Computed values

Task: estimate the HSE06 ΔSCF on r²SCAN+rVV10 geometries result for an N atom (in C7H12HfNS; bonded to 2 C and Hf) of the adsorbed product of the step O-Hf(C5H5)(NMe2)2* + H2S → O-Hf(C5H5)(NMe2)(SH)* + HNMe2 (earlier: HfCp(NMe2)3 binds at O-H and loses NMe2 as HNMe2) on hydroxylated α-cristobalite SiO2(101) (single silanols, 4.9 OH/nm²) (adsorption density 0.61 nm⁻²) (remark: its lab check passed, but had no case like this; the product may have lower forms).
Answer: N 1s core-electron binding energy (CEBE) from the adsorbate-free substrate's vacuum level on a scale anchored to one measured line 403.46 eV

Task: estimate the r²SCAN ΔSCF on r²SCAN+rVV10 geometries result for an N atom (in C8H24N4Ta; bonded to 2 C and Ta; N-C 1.44 Å, N-Ta 2.06 Å) of reacted Ta(NMe2)5 (split into C8H24N4Ta (on Rh) and C2H6N (on Rh)) on bare Rh(111) slab (adsorption density 1.01 nm⁻²) (remark: its lab check passed, but had no case like this; other products may be lower; the hole is probably overscreened in this small cell; a charge-transfer final state, so the main line may lie higher).
Answer: N 1s core-level binding energy (CLBE, Fermi-level reference, aligned to one measured peak) 397.92 eV

Task: estimate the HSE06 ΔSCF on r²SCAN+rVV10 geometries result for an N atom (bonded to 2 C and Hf, and to Hf of the surface; N-C 1.46 to 1.48 Å, N-Hf 2.34 Å, N-surface Hf 2.38 Å) of intact adsorbed HfCp(NMe2)3 on bare monoclinic HfO2(-111) (coverage 0.76 per nm²) (remark: its lab check passed, but had no case like this).
Answer: N 1s core-electron binding energy (CEBE) from the adsorbate-free substrate's vacuum level on a scale anchored to one measured line 403.34 eV

Task: estimate the r²SCAN ΔSCF on r²SCAN+rVV10 geometries result for an N atom (bonded to 2 C and Mo; N-C 1.45 to 1.46 Å, N-Mo 2.00 Å) of intact adsorbed Mo(NMe2)4 on Ru(0001), with a quarter layer of O in hcp hollows (2×2) (coverage 0.99 per nm²) (remark: its lab check passed, but had no case like this; partly dissociated, with a bond stretched by over 18%).
Answer: N 1s core-level binding energy (CLBE, Fermi-level reference, aligned to one measured peak) 397.79 eV